DFT results

Within r2SCAN+rVV10, pyridine adsorbed on α-quartz SiO2(0001) with 9.7 geminal silanols per nm² (molecular adsorbate, areal density 0.70 nm⁻²) is found to have a smallest H-acceptor separation among surface-donated O-H···N hydrogen bonds of 1.60 angstrom.
SiMe3(NMe2) adsorbed on TiN(111), with a full layer of O in the places of the next N, and H on one O in three (coverage 1.08 per nm², intact) was studied in r2SCAN+rVV10 (remark: an idealized termination), where its smallest H-acceptor separation among surface-donated O-H···N hydrogen bonds equals 1.49 angstrom, its maximum adsorption-induced Si–N bond length change equals 0.052 angstrom, its maximum adsorption-induced C–N bond length change equals 0.024 angstrom and its maximum adsorption-induced Si–C bond length change equals -0.014 angstrom.
Within r2SCAN+rVV10, pyridine adsorbed on β-Si3N4(0001) with 6.0 OH and 6.0 NH per nm² (molecular adsorbate, areal density 0.67 nm⁻²) (remark: the surface is metastable, as it has a lower form) is found to have a smallest H-acceptor separation among surface-donated O-H···N hydrogen bonds of 1.61 angstrom.
Within r2SCAN+rVV10, dicobalt hexacarbonyl tert-butylacetylene adsorbed on Si(100)-(2×1), with one OH and one H on each dimer, and every OH on the same side of the row (coverage 0.42 per nm², intact) is found to have a closest H···O hydrogen-bonding contact, surface O-H as donor of 1.98 angstrom and a maximum adsorption-induced Co–C bond length change of 0.010 angstrom.
Within r2SCAN+rVV10, W(CO)₆ adsorbed on the amorphous Al₂O₃ surface carrying 7.2 OH per square nanometre (molecular adsorbate, areal density 0.90 nm⁻²) (remark: one small patch, and a learned potential made the glass; the surface is metastable, as it has a lower form; a bond of the surface opens) is found to have a closest H···O hydrogen-bonding contact, surface O-H as donor of 2.07 angstrom and a maximum adsorption-induced W–C bond length change of -0.019 angstrom.
MeOH adsorbed on GaN(0001), with OH on three in four of the top Ga atoms and H2O on the rest (molecular adsorbate, areal density 0.95 nm⁻²) was studied in r2SCAN+rVV10 (remark: the slab has an unscreened polarization field; the surface is metastable, as it has a lower form), where its shortest hydrogen-to-acceptor distance, O-H···O, with the H from the adsorbate equals 1.56 angstrom, its maximum adsorption-induced O–H bond length change equals 0.049 angstrom, its maximum adsorption-induced C–O bond length change equals 0.003 angstrom and its maximum adsorption-induced C–H bond length change equals -0.002 angstrom.
HfCp(NMe2)3 adsorbed on amorphous Si2N2O with 1.7 NH2, 3.4 OH and 3.4 NH per nm² (coverage 0.85 per nm², intact) was studied in r2SCAN+rVV10 (remark: one small patch, and a learned potential made the glass; the surface is metastable, as it has a lower form), where its closest H···N hydrogen-bonding contact, surface N-H as donor equals 2.38 angstrom, its maximum adsorption-induced Hf–C bond length change equals 0.036 angstrom and its maximum adsorption-induced C–N bond length change equals -0.011 angstrom.